{"formula": "tetragonal Fe2 In1 Si1", "sg": "#123", "xc": "DFT-PBEsol", "remark": "doubtful", "elastic stiffness coefficient c11 [GPa]": 297.1, "elastic stiffness coefficient c12 [GPa]": 120.2, "elastic stiffness coefficient c13 [GPa]": 105.3}
{"formula": "TaMnCu6", "sg": "P4/mmm", "xc": "DFT-PBEsol", "remark": "doubtful: the cell is unstable against strain in DFT", "elastic stiffness coefficient c11 [GPa]": 159.3, "elastic stiffness coefficient c12 [GPa]": 179.6, "elastic stiffness coefficient c13 [GPa]": 129.2, "elastic stiffness coefficient c33 [GPa]": 247.5, "elastic stiffness coefficient c44 [GPa]": 92.49}